First-principles data

Within G0W0 from r²SCAN + r²SCAN relaxation energies, Pd at an interstitial site (Pd$_{i}$) in wurtzite AlN in No. 186 (remark: a lower state may be missing; less sure for a partly filled d or f shell; a charge may not be stable; an unsure finite-size correction; the host's gap may be too narrow; not converged with the cell's size; not checked against measurements) is found to have a transition level above valence band (+4/+3) of 0.06 eV. Within DFT (r2SCAN), Pt at an interstitial site (Pt$_{i}$) in low quartz (SiO$_2$) (charge-state-specific ground-state geometry) (remark: not checked against measurements) is found to have a transition level above valence band (+2/+1) of 1.05 eV, a pressure coefficient of the transition level's height above the valence band (+2/+1) of 22 meV/GPa and a pressure coefficient of the transition level's depth below the conduction band (+2/+1) of 71 meV/GPa. Within r²SCAN+rVV10 with HSE06 band edges, interstitial N in 2H-MoS2 in P63/mmc (remark: a lower state may be missing) is found to have a transition level above valence band (0/-1) of 0.67 eV and a transition level below conduction band (0/-1) of 0.81 eV. As at an interstitial site (As$_{i}$) in YAG (Y$_3$Al$_5$O$_{12}$) in No. 230 was studied in r²SCAN with HSE06 band edges (remark: a lower state may be missing; an unsure finite-size correction; the host's gap may be too narrow), where its transition level above valence band (+5/+3) equals 1.44 eV, its transition level below conduction band (+5/+3) equals 4.81 eV, its transition level above valence band (+3/+1) equals 3.52 eV and its transition level below conduction band (+3/+1) equals 2.73 eV. A defect pair of an O vacancy and an O vacancy (V$_{O}$–V$_{O}$) in monoclinic Ga$_2$O$_3$ (charge-state-specific ground-state geometry) was studied in DD-r²SCAN (remark: its two charges lie on unlike sites or axes; not checked against measurements), where its transition level above valence band (+2/0) equals 3.67 eV, its pressure coefficient of the transition level's height above the valence band (+2/0) equals -16 meV/GPa and its pressure coefficient of the transition level's depth below the conduction band (+2/0) equals 61 meV/GPa. Within DD-r²SCAN, a defect pair of an O vacancy and an O vacancy (V$_{O}$–V$_{O}$) in baddeleyite (ZrO$_2$) (charge-state-specific ground-state geometry) (remark: its two charges lie on unlike sites or axes; not checked against measurements) is found to have a transition level above valence band (+1/0) of 4.55 eV, a pressure coefficient of the transition level's height above the valence band (+1/0) of 10 meV/GPa and a pressure coefficient of the transition level's depth below the conduction band (+1/0) of -8 meV/GPa. Rh at the In position (Rh$_{In}$) in cubic In$_2$O$_3$ (site 8a, first coordination shell 6 × O, average site–O distance 2.18 Å) was studied in DD-RSH-CAM (remark: less sure for a partly filled d or f shell; the host's gap may be too wide), where its transition level above valence band (+1/0) equals 1.99 eV and its transition level below conduction band (+1/0) equals 1.69 eV. Within DD-RSH-CAM, Ru at the Li position (Ru$_{Li}$) in LiNbO3-type LiTaO$_3$ (remark: less sure for a partly filled d or f shell; an unsure finite-size correction; the carriers may be the host's own; a charge may not be stable) is found to have a transition level above valence band (+5/+4) of 0.84 eV and a transition level below conduction band (+5/+4) of 5.78 eV. Within DFT (r2SCAN), Hf at the Mg position (Hf$_{Mg}$) in rock-salt MgO (charge-state-specific ground-state geometry) (remark: not checked against measurements) is found to have a transition level above valence band (+1/0) of 5.52 eV, a pressure coefficient of the transition level's height above the valence band (+1/0) of 9 meV/GPa and a pressure coefficient of the transition level's depth below the conduction band (+1/0) of 52 meV/GPa. Pt on Hf's site in HfZrO4 in Pc (net spin 1 μB at charge -1 and 0 μB at charge -2, in a metastable form at charge -1) was studied in hybrid DFT (HSE06), where its transition level above valence band (-1/-2) equals 2.03 eV and its transition level below conduction band (-1/-2) equals 3.58 eV. Substitutional Ag (Ag$_{Ge}$) in Ge-I (μ$_{tot}$(q = 0) = 1 μB, μ$_{tot}$(q = -1) = 2 μB) was studied in hybrid DFT (HSE06) (remark: the spin is unsure), where its transition level above valence band (0/-1) equals 0.25 eV and its transition level below conduction band (0/-1) equals 0.54 eV. In the lab, Ge (Fd-3m) shows a defect level above the valence band of 0.13 eV (for Ag, 300 K, acceptor) and a defect level below the conduction band of 0.09 eV (for Ag, acceptor). Within hybrid DFT (HSE06), substitutional Br (Br$_{C}$) in cubic diamond (C) (remark: the host's gap may be too narrow) is found to have a transition level above valence band (+3/+2) of 0.39 eV, a transition level below conduction band (+3/+2) of 4.91 eV, a transition level above valence band (+2/+1) of 1.52 eV, a transition level below conduction band (+2/+1) of 3.78 eV, a transition level above valence band (+1/0) of 3.02 eV and a transition level below conduction band (+1/0) of 2.27 eV. Within hybrid DFT (HSE06), Nb at the Ti position (Nb$_{Ti}$) in tetragonal PbTiO$_3$ (remark: a less sure level; may be too deep; less sure for a partly filled d or f shell; the host's gap is unsure; this method missed its lab check) is found to have a transition level above valence band (+1/0) of 2.81 eV and a transition level below conduction band (+1/0) of 0.33 eV. Within r²SCAN+rVV10 + spin-orbit coupling, Nb on S's site in free-standing monolayer 2H-WS2 (remark: such values missed their lab check) is found to have a transition level above valence band (+1/0) of 0.44 eV, a transition level below conduction band (+1/0) of 1.27 eV, a transition level relative to the vacuum level (+1/0) of -5.28 eV, a transition level above valence band (0/-1) of 1.89 eV, a transition level below conduction band (0/-1) of -0.17 eV and a transition level relative to the vacuum level (0/-1) of -3.84 eV. Within r²SCAN with HSE06 band edges, Ti at an interstitial site (Ti$_{i}$) in HfO$_2$ in No. 29 (remark: a lower state may be missing; less sure for a partly filled d or f shell; a charge may not be stable; the host's gap may be too narrow) is found to have a transition level above valence band (+2/+1) of 4.21 eV, a transition level below conduction band (+2/+1) of 1.87 eV, a transition level above valence band (+1/0) of 4.43 eV and a transition level below conduction band (+1/0) of 1.65 eV. Cd at the Al position (Cd$_{Al}$) in ordered In$_{0.125}$Al$_{0.875}$N in No. 8 (atomically ordered alloy, substitution at the 2a Wyckoff site, 4 neighbouring N atoms, average site–N distance 1.91 Å) was studied in r²SCAN with HSE06 band edges + a polaron self-interaction correction (remark: may be too deep; the host's gap may be too narrow; this method missed its lab check), where its transition level above valence band (0/-1) equals 1.13 eV and its transition level below conduction band (0/-1) equals 3.40 eV.